First-principles data

compound, case, functional, remark, calculated mean energy of the Sb p level in the gap (above the valence band edge) [eV], calculated bottom of the Sb p level in the gap (above the valence band edge) [eV], calculated top of the Sb p level in the gap (above the valence band edge) [eV], filling of the Sb p level in the gap [%], share on Sb of the Sb p level in the gap [%]
"GaN (hexagonal, P63mc) with 2.78% Sb occupancy on the N site (1.2×10²¹ cm⁻³)", "periodic dopants in charge state q = 0, undoped lattice parameters from r2SCAN, w/o SOC", LAK on r²SCAN geometries, not checked against measurements, 0.87, 0.45, 1.33, 100, 38